{"compound": "rhombohedral FeAgOS", "space_group": "R3m", "method": "r²SCAN", "magnetic moment per atom [Bohr magnetons per atom]": 0.95}
{"compound": "hexagonal VWSe₂Te₂", "space_group": "P-6m2", "system": "opposite spins on successive (0001) layers", "method": "rev-vdW-DF2", "magnetic moment per atom [Bohr magnetons per atom]": 0.00}